DFT results

We ran r2SCAN on Al2 In2 P5 Sb1 in I-4m2 and found that its volume is 24.6 Å³/atom.
When Be2 S2 Se1 Zn1 in C222 is calculated with r2SCAN (remark: doubtful), the hole mass (harmonic mean over directions) is 0.499 m_e.